Calculated properties

WAsBr, 2D sheet by DFT (PBEsol) -> lowest optical phonon at the zone centre (negative if imaginary) 141.6 cm⁻¹
Sn2AuCo (space group P-3m1) by MACE-MPA-0 (machine-learned potential) -> lowest optical phonon at the zone centre (negative if imaginary) 86.52 cm⁻¹
RhBa3SbO7 (space group I4mm) by MACE-MPA-0 (machine-learned potential) -> lowest optical phonon at the zone centre (negative if imaginary) 62.23 cm⁻¹
dimagnesium titanate (Mg2TiO4) (space group Fd-3m), at the lattice parameters of Mg2SiO4 by DFT (PBE) -> lowest optical phonon at the zone centre (negative if imaginary) 203.5 cm⁻¹, mean electronic relative permittivity 3.731, long-wavelength refractive index (mean over directions) 1.932, birefringence (extraordinary less ordinary index) 0.000; vs observed: unstrained Mg2TiO4 (cubic, Fd-3m): refractive index 1.959 (at 589 nm)
trigonal tellurium by DFT (PBE) -> lowest optical phonon at the zone centre (negative if imaginary) 82.05 cm⁻¹
SrAu2 (space group P6/mmm), -1.5% biaxial strain in the (0001) plane, other dimensions held by PET-OMAD-S (machine-learned potential) -> lowest optical phonon at the zone centre (negative if imaginary) 58.15 cm⁻¹
PtSn3S7Se (space group R3m) by PET-OMAD-S (machine-learned potential) -> lowest optical phonon at the zone centre (negative if imaginary) 55.31 cm⁻¹
WC-type tungsten mononitride by DFT (r2SCAN) -> lowest optical phonon at the zone centre (negative if imaginary) 473.3 cm⁻¹
TiWSSe3 (space group P3m1) by GFN1-xTB (tight binding) -> lowest optical phonon at the zone centre (negative if imaginary) 11.68 cm⁻¹
Tl2ClI (space group Amm2) by MACE-MPA-0 (machine-learned potential) -> lowest optical phonon at the zone centre (negative if imaginary) -37.60 cm⁻¹
GaInN2 (space group R-3m) by DFT (LDA) -> lowest optical phonon at the zone centre (negative if imaginary) 129.2 cm⁻¹
Cu7Mo6 (space group R-3m) by MACE-MPA-0 (machine-learned potential) -> lowest optical phonon at the zone centre (negative if imaginary) 76.90 cm⁻¹
Ba5Cl2Br8 (space group P4/n) by DFT (PBEsol) -> lowest optical phonon at the zone centre (negative if imaginary) 39.74 cm⁻¹, mean electronic relative permittivity 3.532, long-wavelength refractive index (mean over directions) 1.879, birefringence (extraordinary less ordinary index) -0.037
SnSi5 (space group P3m1), +1% biaxial strain in the (0001) plane by GFN1-xTB (tight binding) -> lowest optical phonon at the zone centre (negative if imaginary) 52.40 cm⁻¹
LiCuS (space group P63/mmc), +3% biaxial strain in the (0001) plane, other dimensions held by DFT (r2SCAN) -> lowest optical phonon at the zone centre (negative if imaginary) 51.51 cm⁻¹
K2SnO2 (space group Immm) by MACE-MPA-0 (machine-learned potential) -> lowest optical phonon at the zone centre (negative if imaginary) -209.7 cm⁻¹